We ran SevenNet-l3i5 (machine-learned potential) on ZrNi$_{4}$S$_{4}$ (I-42m, No. 121) and found that its lowest Γ-point phonon frequency excluding acoustic modes (imaginary reported as negative) is 30.80 cm⁻¹.

When PdNi$_{6}$Ag$_{3}$Sn$_{2}$ (P-3m1, No. 164) is calculated with SevenNet-0 (machine-learned potential), the lowest Γ-point phonon frequency excluding acoustic modes (imaginary reported as negative) is 40.41 cm⁻¹.

When ordered In$_{0.5}$Al$_{0.5}$Se (R-3m, No. 166) is calculated with SevenNet-0 (machine-learned potential), the lowest Γ-point phonon frequency excluding acoustic modes (imaginary reported as negative) is -52.91 cm⁻¹.

We ran PBEsol on HfSc$_{2}$Zn$_{3}$ (P4/mmm, No. 123) and found that its lowest Γ-point phonon frequency excluding acoustic modes (imaginary reported as negative) is 87.50 cm⁻¹.

When NaNCO (R3m, No. 160) (+1.2% biaxial strain in the (0001) plane) is calculated with PBEsol, the lowest Γ-point phonon frequency excluding acoustic modes (imaginary reported as negative) is 111.6 cm⁻¹, the mean clamped-ion dielectric constant is 2.186, the directionally averaged long-wavelength refractive index is 1.478 and the birefringence n$_{∥}$ − n$_{⊥}$ relative to the optic axis is 0.262. Measurements on unstrained NaNCO (F5_1 type, R3m) find a refractive index of 1.627 (at 589 nm, along c).

When KZnCoH6 (P312) is calculated with PBEsol, the lowest Γ-point phonon frequency excluding acoustic modes (imaginary reported as negative) is 85.86 cm⁻¹, the mean clamped-ion dielectric constant is 4.332 and the directionally averaged long-wavelength refractive index is 2.081.

When C12H18Cd2Cl4N6Se2 (P-1) is calculated with PET-OMAD-S+D3(BJ) (machine-learned potential), the lowest Γ-point phonon frequency excluding acoustic modes (imaginary reported as negative) is 23.91 cm⁻¹.

When Fe$_{2}$Rh$_{3}$Pt$_{2}$Ni (Pmm2, No. 25) is calculated with MACE-MPA-0 (machine-learned potential), the lowest Γ-point phonon frequency excluding acoustic modes (imaginary reported as negative) is 75.80 cm⁻¹.

We ran rVV10 on C$_{14}$H$_{14}$PtO$_{16}$ (P-1, No. 2) and found that its lowest Γ-point phonon frequency excluding acoustic modes (imaginary reported as negative) is 48.09 cm⁻¹.

We ran PET-OMat-S (machine-learned potential) on Cr6In6P2N (C2/m) and found that its lowest Γ-point phonon frequency excluding acoustic modes (imaginary reported as negative) is -84.38 cm⁻¹.

When TiNi$_{2}$Al (P4/mmm, No. 123) is calculated with HSEsol, the lowest Γ-point phonon frequency excluding acoustic modes (imaginary reported as negative) is 151.1 cm⁻¹.

When CaPt$_{4}$O$_{8}$ (R-3m, No. 166) is calculated with PET-OMat-S (machine-learned potential), the lowest Γ-point phonon frequency excluding acoustic modes (imaginary reported as negative) is 78.03 cm⁻¹.

When C14H30Cl2N4O8 (P1) (at 3 GPa) is calculated with r²SCAN+D3(BJ) (remark: doubtful: the cell isn't fully relaxed), the lowest Γ-point phonon frequency excluding acoustic modes (imaginary reported as negative) is 44.12 cm⁻¹.

When RbMg$_{4}$PAs$_{2}$ (P4/mmm, No. 123) is calculated with PBEsol, the lowest Γ-point phonon frequency excluding acoustic modes (imaginary reported as negative) is 42.84 cm⁻¹.

When Mn$_{4}$FeCo$_{3}$ (Pmmm, No. 47) is calculated with SevenNet-l3i5 (machine-learned potential), the lowest Γ-point phonon frequency excluding acoustic modes (imaginary reported as negative) is -101.8 cm⁻¹.

We ran PET-OMAD-S (machine-learned potential) on monoclinic Cu4Pb2SeSTe4 (Cm, No. 8) and found that its lowest Γ-point phonon frequency excluding acoustic modes (imaginary reported as negative) is 19.98 cm⁻¹.